Formula & Symmetry & Case & Theory & Remark & Result \\
\hline
V2Se & P4/nmm & - & PBEsol+DMFT & - & calculated band gap 0.00 eV \\
GaCuLaCa(110) surface & F-43m, #216 & 5.1 Å thin film & PET-MAD-S 1.6 (machine-learned potential) & - & E_surf 0.69 J/m² \\
SnInNi6 & P-6m2, #187 & substitutional Au on the Ni site (site 2 of 2), substitution level 1/18 & DFT (LDA) & doubtful: it includes the strain energy of another functional's geometry & substitutional energy 0.40 eV \\
SnCsF2Br(010) surface & Cm, #8 & 3.6 Å thin film & DFT (PBEsol) & - & electron affinity χ 2.52 eV \\
InNiPtHf & - & (110) film, ~9 Å thick, outermost In replaced by Sn & optB88-vdW & - & calculated band gap 0.00 eV \\
rock salt TmS & - & - & SOGGA & - & formation energy -2.24 eV/atom \\
Cd3Zn3S4Se2 & C2 & - & DFT (LDA) & doubtful: it includes the strain energy of another functional's geometry & formation energy -0.71 eV/atom \\
In3AgAu6(100) surface & P21/m, #11 & 8.2 Å thin film & DFT (PBEsol) & - & electronic density of states near the Fermi level (within about 0.2 eV) 0.291 states/eV per atom \\
Rh7Sc4Ge6 & Im-3m, #229 & substitutional Ga on the Ge site, substitution level 1/12 & DFT (PBEsol) & - & electronic density of states near the Fermi level (within about 0.4 eV) 0.454 states/eV per atom \\
Zn7Rh & Fm-3m, #225 & neutral Zn-on-Rh antisite defect, 32-atom supercell & DFT (PBEsol) & - & electronic density of states near the Fermi level (within about 0.4 eV) 0.278 states/eV per atom \\
ordered Ba0.5Ca0.5O & Pnma, #62 & substitutional Sc on the Ba site, substitution level 1/8 & DFT (PBEsol) & doubtful: the moment doesn't fit the electron count, so bands are partly filled on this k-mesh & net spin magnetization integrated over the cell 0.704 μB; maximum local spin moment 0.044 μB \\
ordered In0.8Al0.2P0.6Sb0.4 & I-4m2, #119 & - & hybrid DFT (HSE06) & - & calculated widest band gap in the vicinity of the Fermi level 0.875 eV; calculated energy gap between occupied and unoccupied states 0.875 eV \\
Zn12Co2IrRu & Fmm2, #42 & - & DFT (r2SCAN) & - & D_calc 9.515 g/cm^3; mean distance to the closest neighbouring atom 2.555 Å; a-axis length 8.395 Å; cell length b 10.43 Å; lattice constant c 9.529 Å; average nearest-neighbor distance around Ir (CN = 12) 2.657 Å \\
W3TaS6Se2 & Pmm2, #25 & substitutional Cl on the Se site, substitution level 1/4 & DFT (LDA) & - & electronic density of states near the Fermi level (within about 0.4 eV) 0.170 states/eV per atom \\
SbTeCl & P3m1, #156 & sheet, layer count 1 & rVV10 & - & hole effective mass (harmonic mean over directions) 1.031 mₑ \\
LaCuSe2 & P21/c & Cl substituting for Se (3-fold site), 1 in 16 & r2SCAN+D3(BJ) & doubtful: it includes the strain energy of another functional's geometry & substitutional energy 0.44 eV \\
SnAuScS2Se & Cmcm, #63 & substitutional Cl on the Se site, substitution level 1/6 & DFT (r2SCAN) & doubtful & substitutional energy -0.48 eV \\
AlNiRuMg(110) surface & F-43m, #216 & 4.2 Å thin film & optB86b-vdW & - & electronic density of states near the Fermi level (within about 0.2 eV) 1.308 states/eV per atom \\
Au4Ta & I4/mmm, #139 & substitutional Ti on the Ta site, substitution level 1/5 & DFT (PBEsol) & - & electronic density of states near the Fermi level (within about 0.4 eV) 0.489 states/eV per atom \\
Co3IrHf4 & R-3m, #166 & neutral Co vacancy (site 1 of 2), 32-atom supercell, elemental reference states & BEEF-vdW & doubtful: it includes the strain energy of another functional's geometry & formation enthalpy 1.40 eV \\
Cu2Al3 & P-3m1 & Sn substituting for Al (6-fold site), 1 in 18 & vdW-DF-cx & - & electronic density of states near the Fermi level (within about 0.4 eV) 0.281 states/eV per atom \\
BiZnMg & - & substitutional Pb on the Bi site in a sheet, substitution level 1/8 & DFT (LDA) & doubtful & work function 3.98 eV \\
Ga2Al2BaO7 & P63/m, #176 & - & DFT (PBEsol) & - & hole effective mass (harmonic mean over directions) 2.231 mₑ; isotropic shear modulus μ (Hill approximation) 74.10 GPa; isotropic Young's modulus in the Voigt–Reuss–Hill (VRH) scheme 191.3 GPa; elastic modulus C11 249.2 GPa; elastic modulus C12 120.5 GPa; elastic modulus C13 84.05 GPa \\
Ba8Sb3AsH4 & I4mm & - & mBEEF & - & electron band mass 0.29 mₑ \\
InGeI3 & Cmcm, #63 & substitutional Mn on the In site, substitution level 1/6 & DFT (r2SCAN) & - & a-axis length 4.343 Å; cell length b 14.89 Å; lattice constant c 11.58 Å; atomic volume change ΔΩ/Ω0 1.062 % \\
In4AuNi2 & - & (10-11) film, ca. 7 Å thick, in the ordered crystal's own setting, outermost In sites occupied by Sn & hybrid DFT (HSE06) & - & work function 4.18 eV \\
ordered Cd0.25Hg0.5Zn0.25Te & P1, #1 & neutral Cd-on-Hg antisite defect (site 1 of 2), 32-atom supercell & hybrid DFT (HSE06) & - & calculated widest band gap in the vicinity of the Fermi level 0.851 eV; calculated energy gap between occupied and unoccupied states 0.851 eV \\
Nb2ZrC2 & Immm, #71 & - & hybrid DFT (HSE06) & doubtful: it includes the strain energy of another functional's geometry & formation energy -0.82 eV/atom \\
In2Si2O7 & Fd-3m, #227 & substitutional Ge on the Si site, substitution level 1/8 & MACE-MPA-0 (machine-learned potential) & - & substitutional energy 2.89 eV \\
α-Po(311) surface & - & 8.0 Å thin film & HSE12 & doubtful: it includes the strain energy of another functional's geometry & E_surf 0.17 J/m² \\
Ti2V4W3 & P-3m1 & (10-11) surface, 10.2 Å film & DFT (r2SCAN) & doubtful & electronic density of states near the Fermi level (within about 0.2 eV) 0.997 states/eV per atom; spin polarisation in the vicinity of the Fermi level 1.56 %; maximum local spin moment 2.225 μB \\
Cr4SbSe8 & R-3m, #166 & neutral interstitial H, 26-atom supercell & hybrid DFT (HSE06) & - & net spin magnetization integrated over the cell 23.01 μB; maximum local spin moment 3.277 μB \\